Calculated properties

Calculations on the uncharged aqueous species [Zr(C6H8N3O2)(OH)3] (distorted octahedral, singlet, ligand bound by 1 amine N, 1 carboxyl O and 1 ring N, protonated at ring N; ligand, in any protonation state: L-histidinate) with B3LYP-D4/C-PCM with no outer waters yield a Zr–O(carboxyl) bond length of 2.194 Å, a Zr–N_amine bond distance of 2.380 Å, a Zr–N(ring) distance of 2.395 Å, a shortest bond distance r(Zr–OH) of 1.997 Å and a longest Zr–O(hydroxide) bond length of 2.015 Å.